First-principles data

compound	system	functional	remark	VIE [eV]
gaseous AsH2(NHtBu)	name: (tert-butylamino)arsine	ωB97M-V//ωB97X-D3(BJ)	not checked against measurements	8.71